| formula | symmetry | method | specific enthalpy of fusion [kJ/kg] |
|---|---|---|---|
| β-MgCl2 | P-3m1 | PET-MAD corrected by r²SCAN+rVV10 | 480 |